## Rb2KAlP2 (space group Ibam)
DFT-HSE06 results
calculated electronic band gap: 1.64 eV

## monoclinic CsGaHO<sub>10</sub>P<sub>3</sub> (space group P2/c)
DFT-r2SCAN results
calculated electronic band gap: 5.86 eV

## orthorhombic Lu<sub>2</sub>O<sub>4</sub>Ra (space group Cmcm)
DFT-r2SCAN results
calculated electronic band gap: 3.33 eV

## cubic NiO<sub>3</sub>Th (space group Pm-3m)
r2SCAN+U+rVV10 results
calculated electronic band gap: 1.26 eV

## hexagonal caesium platinide (space group P6<sub>3</sub>/mmc)
DFT-HSE06 results
calculated electronic band gap: 2.56 eV

## hexagonal LiN<sub>2</sub>W (space group P6<sub>3</sub>/mmc)
DFT-r2SCAN results
calculated electronic band gap: 0.00 eV

## Cs2AgAuCl6 (space group I4/mmm)
HSEsol results
calculated electronic band gap: 1.52 eV

## tetragonal KTe<sub>2</sub>Tl (space group I-4)
DFT-HSE06 results
calculated electronic band gap: 0.46 eV

## rhombohedral H<sub>3</sub>LiMn (space group R3c)
DFT-HSE06 results
calculated electronic band gap: 3.18 eV

## tetragonal F<sub>5</sub>Li<sub>2</sub>Os (space group I422)
DD-r2SCANH with spin-orbit coupling results
calculated electronic band gap: 4.89 eV

## rhombohedral InIr<sub>3</sub>S<sub>6</sub> (space group R3)
DFT-HSE06 results
calculated electronic band gap: 1.92 eV

## orthorhombic F<sub>7</sub>KV<sub>2</sub> (space group Imma)
r2SCAN+U+rVV10 results
calculated electronic band gap: 1.02 eV

## cubic Hf<sub>2</sub>Ho<sub>6</sub>N<sub>7</sub> (space group Fm-3m)
DFT-r2SCAN results
remark: 4f levels left out
calculated electronic band gap: 0.00 eV

## rhombohedral Be<sub>2</sub>O<sub>4</sub>Ti (space group R-3)
DFT-HSE06 results
calculated electronic band gap: 5.66 eV

## hexagonal BaCl<sub>3</sub>I<sub>3</sub>Pb<sub>2</sub> (space group P-6)
HSE06+D3 results
calculated electronic band gap: 4.05 eV

## hexagonal caesium tin iodide (space group P6<sub>3</sub>/mmc)
r2SCAN+rVV10 results
calculated electronic band gap: 1.45 eV

## tetragonal HgSe<sub>4</sub>TiTl<sub>2</sub> (space group I-42m)
evGW0 results
calculated electronic band gap: 1.74 eV

## rhombohedral Ba<sub>4</sub>O<sub>12</sub>Os<sub>2</sub>TiZn (space group R-3m)
r2SCAN+U results
calculated electronic band gap: 0.57 eV

## monoclinic F<sub>6</sub>HLu<sub>2</sub>Na (space group Cm)
DFT-HSE06 results
calculated electronic band gap: 7.44 eV

## tetragonal sodium borofluoride (space group P-4)
DFT-r2SCAN results
calculated electronic band gap: 8.71 eV

## CsLuZn3Se5 (space group R3m)
DD-RSH-CAM with spin-orbit coupling results
calculated electronic band gap: 2.93 eV

## trigonal HgO<sub>6</sub>Ta<sub>2</sub> (space group P-31m)
DFT-HSE06 results
calculated electronic band gap: 3.58 eV

## Co6Ge (space group C2/m)
DFT-r2SCAN results
calculated electronic band gap: 0.00 eV

## orthorhombic CsFeO<sub>2</sub> (space group Ima2)
r2SCAN+rVV10 results
calculated electronic band gap: 2.88 eV